Computed values

We ran DFT-PBEsol on Fe3Se3S in R-3m (remark: doubtful) and found that its lowest ω_opt(Γ) (< 0 if imaginary) is -82.66 1/cm. We ran DFT-r2SCAN on Sc3BiSeS5 in P21/m and found that its formation enthalpy is -1.7 eV atom⁻¹. We ran r2SCAN+D3(BJ) on hexagonal LuHI2 in P6_3/mmc, no. 194 (on the lattice of LaHI2) and found that its electron effective mass is 0.75 m₀. When tetragonal LaOs2Hg2C in P4/mmm, no. 123 is calculated with DFT (LDA), the bulk modulus is 187 GPa. When tetragonal Mn7CuO8 in P4/mmm, no. 123 is calculated with DFT-PBEsol (remark: not the ground state), the bulk modulus is 107 GPa. When monoclinic HfV2SnS8 in P2/m, no. 10 is calculated with r2SCAN+D3(BJ), the net spin moment is 0.2 μB per atom. We ran DFT-r2SCAN on orthorhombic Al4CO4 in Cmc2_1, no. 36 (+1% uniaxial strain along [001]) and found that its first-shell C bond distance (max.) is 1.957 Å and its mean transverse normal strain is -0.290 %. When orthorhombic Sr2V2O7 in Cmcm, no. 63 is calculated with DFT-r2SCAN, the electron effective mass is 1.10 m₀. When orthorhombic MoCo5Pt6 in Immm, no. 71 is calculated with MS-B86bl, the density of states within about 0.4 eV of the Fermi energy is 0.733 states/eV per atom, the spin polarisation of the electronic states near the Fermi level is -37.68 % and the largest atomic spin magnetic moment is 2.053 μB. We ran DFT-PBEsol on Ir3Sn4 in C2/m (-3.6% uniaxial strain along [100]) and found that its lattice parameter a is 12.03 Å, its cell parameter along the b axis is 4.237 Å, its unit-cell parameter c is 5.575 Å, its density is 12.75 g cm⁻³, its ⟨dNN⟩ is 2.650 Å and its shortest Sn–neighbor distance in the first coordination shell is 2.596 Å. When orthorhombic HgZn4S3Se2 in Imm2, no. 44 is calculated with DFT-HSE06, the formation enthalpy is -0.8 eV atom⁻¹. When monoclinic CuPdCo2O4 in P2/m, no. 10 is calculated with SevenNet-l3i5 (machine-learned potential), the lowest ω_opt(Γ) (< 0 if imaginary) is -46.91 1/cm.